compound & space group & system & functional & remark & surface energy [J/m2] \\
\hline
PdScP & No. 62 & (001)-oriented surface, 7.4 Å film & r2SCAN & - & 1.87 \\
Ga5N2As2Sb & No. 160 & (11-20)-oriented surface, 5.6 Å film & TM & doubtful: it includes the strain energy of another functional's geometry & 0.45 \\
ordered InAs0.4Sb0.6 & No. 8 & (010)-oriented surface, 6.7 Å film & r2SCAN & - & 0.50 \\
Na5InS4 & P21/m & (100) surface, 13.4 Å film & LDA & doubtful: it includes the strain energy of another functional's geometry & 0.49 \\
W2Nb & No. 164 & (10-10)-oriented surface, 11.7 Å film & PET-MAD-S 1.6 (machine-learned potential) & - & 3.39 \\
TlNaO2 & No. 141 & (101)-oriented surface, 8.5 Å film & WC & doubtful: it includes the strain energy of another functional's geometry & 0.61 \\
MgCd4O5 & I4/mmm & (110) surface, 6.9 Å film & HSE06 & - & 0.57 \\
AlZnAgSc & No. 216 & (110)-oriented surface, 9.1 Å film & PBEsol & - & 1.31 \\
Mo4V3 & No. 139 & (100)-oriented surface, 4.6 Å film & LDA & doubtful: it includes the strain energy of another functional's geometry & 3.67 \\
Pt3Ti & No. 139 & (100)-oriented surface, 7.8 Å film & PET-OMAD-S (machine-learned potential) & - & 2.37 \\
Zn3Mg3S5Se & No. 8 & (010)-oriented surface, 17.7 Å film & PBEsol & - & 0.58 \\
BiAuSr & No. 216 & (110)-oriented surface, 10.0 Å film & HSE06 & doubtful: it includes the strain energy of another functional's geometry & 0.55 \\